DFT results

Compound	System	Method	Remark	In 1s binding energy shift without final-state effects, relative to the In average in the defect-free film [eV]	Defect-induced initial-state shift in the In 1s binding energy of the same atom [eV]
amorphous ternary oxide containing indium and gallium in a mole ratio of 2 to 1	In atom (bonded to 6 O; to 5 O without the defect; 3.93 Å from the defect) at interstitial H (charge -1; as H on metal; nearest metals In at 1.8 Å, In at 2.0 Å, Ga at 2.7 Å, In at 3.5 Å and In at 3.6 Å)	r2SCAN	not checked against measurements; a learned potential made the glass; usually not the lowest form at this charge; includes a lasting rearrangement of the glass; without the cell's charged background, about 0.2 eV higher per unit of positive charge; with the core hole its sign may differ	-0.19	-0.15